[r²SCAN+rVV10] BeCdGe2As4 (I-4): heat of formation = -0.15 eV atom⁻¹
[r2SCAN meta-GGA] In8Cr(PF6)7F6 (1-10) (P1) (remark: perhaps lowered by a distortion): surface formation energy = 0.12 J/m^2